Computed values

With r²SCAN, we obtain for PrRbB12Cl (Imm2) (without spin polarization) a density of 3.74 g/cm³ and a states at Fermi level of 0.263 per eV per atom.
Calculations on VZn8Cd16Mg7Se32 (P1) with r2SCAN+rVV10 yield a density of 5.03 g/cm³, an energy above competing phases of 30 meV/atom and a cohesive energy of 3.07 eV/atom.
With r2SCAN+U+rVV10, we obtain for Sr12Mn6O23 (P-1) a density of 5.40 g/cm³ and an energy above competing phases of 5 meV/atom.
With r²SCAN, we obtain for Ga3Ag5Mg2 (C2/c) a density of 7.52 g/cm³, an energy above competing phases of 32 meV/atom, a cohesive energy of 2.70 eV/atom and a states at Fermi level of 0.26 per eV per atom.
With r²SCAN, we obtain for Pd7Pa3P4 (C2/m) a density of 10.97 g/cm³, an energy above competing phases of 10 meV/atom, a cohesive energy of 5.27 eV/atom and a states at Fermi level of 0.78 per eV per atom.
With r²SCAN, we obtain for Ac (P6_3/mmc) (without spin polarization) a density of 8.13 g/cm³, a cohesive energy of 3.52 eV/atom and a states at Fermi level of 2.047 per eV per atom. As measured, Ac (Fm-3m) has a cohesive energy of 4.25 eV per atom. As measured, Ac (fcc, Fm-3m) has a density of 10 g/cm³ (293 K).
Calculations on MnP-type CrP (Pnma) with GGA-PBEsol yield a density of 5.87 g/cm³, an energy above competing phases of -67 meV/atom and a states at Fermi level of 0.72 per eV per atom. In experiments on CrP (Pnma), the density is 5.5 g/cm³ (single crystal, 300 K, electrolytic crystals, specific gravity).
Calculations on Heusler GaTaNi2 with r²SCAN yield a density of 11.77 g/cm³, an energy above competing phases of 37 meV/atom, a cohesive energy of 5.39 eV/atom and a states at Fermi level of 0.48 per eV per atom.